Q: What does rev-vdW-DF2 give for a substitutional Zn impurity at the Mg site (Zn_Mg) in MgSn2 (No. 155) (1 in 8) (remark: doubtful)?
A: The average DOS within approximately ±0.4 eV of the Fermi level is 0.436 states/eV per atom.

Q: What does DFT-r2SCAN give for a neutral missing Y atom (V_Y) (14-fold site) in Y4Rh3Au (No. 123) (32-atom cell)?
A: The average DOS within approximately ±0.4 eV of the Fermi level is 0.532 states/eV per atom.

Task: estimate the DFT (LDA) result for W3SnS4Se4 (Pm).
Answer: average DOS within approximately ±0.4 eV of the Fermi level 0.229 states/eV per atom

Task: estimate the r²SCAN+D3(BJ) result for monoclinic TaTe2 (No. 12).
Answer: average DOS within approximately ±0.4 eV of the Fermi level 0.365 states/eV per atom

Q: What does DFT-r2SCAN give for Fe substituting for Ni (site 1 of 4) in CoPdNi4 (Cm) (1 in 24)?
A: The average DOS within approximately ±0.4 eV of the Fermi level is 0.994 states/eV per atom, the spin polarization ratio near the Fermi energy is -71.65 %, the net μ_spin per cell is 33.13 Bohr magnetons and the maximum local spin moment is 3.198 Bohr magnetons.

Task: estimate the DFT-PBEsol result for a substitutional S impurity at the P site (S_P) (next to 4 Nb, 4 P and 1 Ta) in TaNbSi2P2 (No. 99) (1 in 16).
Answer: average DOS within approximately ±0.4 eV of the Fermi level 0.234 states/eV per atom

Task: estimate the rev-vdW-DF2 result for Pd12Ag3Ge (No. 123).
Answer: average DOS within approximately ±0.4 eV of the Fermi level 0.913 states/eV per atom

Q: What does optB88-vdW give for a neutral missing Te atom (V_Te) (next to 1 Cr and 2 Ti) in Ti3CrTe8 (No. 166) (24-atom cell)?
A: The average DOS within approximately ±0.4 eV of the Fermi level is 0.501 states/eV per atom, the spin polarization ratio near the Fermi energy is 22.29 %, the net μ_spin per cell is 6.636 Bohr magnetons and the maximum local spin moment is 3.279 Bohr magnetons.

Task: estimate the DFT-r2SCAN result for TaNb5Cd4 (No. 65).
Answer: average DOS within approximately ±0.4 eV of the Fermi level 0.597 states/eV per atom and energy of mixing ΔE_mix (reference states: Ta3Cd2 and Nb3Cd2, both in space group I4/mmm) -2.377 meV/atom

Task: estimate the DFT-HSE06 result for a neutral Ag vacancy in Ca3Ag2Zn (Cmmm) (24-atom cell).
Answer: average DOS within approximately ±0.4 eV of the Fermi level 0.623 states/eV per atom

Q: What does DFT-r2SCAN give for Sc2ZnAl3 (No. 166)?
A: The average DOS within approximately ±0.4 eV of the Fermi level is 0.628 states/eV per atom.

Task: estimate the DFT-HSE06 result for a substitutional Mn impurity at the Co site (Mn_Co) in Fe9Co2Pt (No. 123) (1 in 4).
Answer: average DOS within approximately ±0.4 eV of the Fermi level 0.328 states/eV per atom, spin polarization ratio near the Fermi energy -40.17 %, net μ_spin per cell 62.66 Bohr magnetons and maximum local spin moment 3.600 Bohr magnetons